formula, space group, system, theory, "distance from S to its nearest atom (at the core, charge -1) [Å]", "Löwdin charge of S (at the core, charge -1) [e]", distance of its best site from the core's centre (charge -1) [Å], excess Voronoi volume of its best site in the clean core (charge -1) [%]
AlAs, No. 216, "S_As substitutional defect at a 30° Shockley partial with As core, Burgers vector 1/6⟨112⟩, line along ⟨110⟩, glide plane (111), core structure: glide set, with its core atoms paired along the line, one defect per 16.1 Å of line", r2SCAN, 2.31, -0.35, 0.9, 5.5